Calculated properties

Within DFT-PBEsol, rhombohedral La₂Sc₃In₂N₇ in R3m is found to have a hole effective mass (harmonic mean over directions) of 0.730 m0, a Voigt–Reuss–Hill shear modulus of 83.51 GPa, a Hill-averaged Young's modulus of 215.1 GPa, an elastic tensor component C11 of 282.0 GPa and an elastic tensor component C12 of 112.9 GPa.